Compound & Space group & System & Functional & Remark & Result \\
\hline
PbCd₃S₄ & Cm & - & PET-MAD-S 1.6 (machine-learned potential) & - & bulk modulus 35 GPa \\
(010) HfVO₄ surface & P2/c & 15.3 Å film & PBEsol & - & work function 5.04 eV \\
ordered Ge₀.₇₅Si₀.₂₅ & Pmc2₁ & neutral Ge-site vacancy (V_Ge) (site 2 of 3), 32-atom cell, Ge-rich & SevenNet-0 (machine-learned potential) & doubtful: a label or description may not fit the structure that was computed & formation energy 1.44 eV \\
Sr₂Cu & I4/mmm & - & PET-OMAD-S (machine-learned potential) & without LO-TO splitting & highest zone-center phonon 124 cm-1 \\
BaSrTiRuO₆ & F-43m & - & MS-PBEl & - & volume 12.7 Å³/atom \\
(11-20) Cr₂C surface & R-3m & 6.9 Å film & PBEsol & - & mean distance to the nearest neighbour 1.899 Å; distance between the film's outermost nuclei 5.682 Å; shortest distance between two atoms 1.869 Å \\
(111) Rb₂ReI₆ surface & Fm-3m & 6.5 Å film & r2SCAN & not the ground state & surface energy 0.06 J/m2 \\
Hf2Zr2S5Se3 & P3m1 & As substituting for S (site 5 of 5), 1 in 15 & r²SCAN+D3(BJ)-ATM & - & substitution energy 3.06 eV \\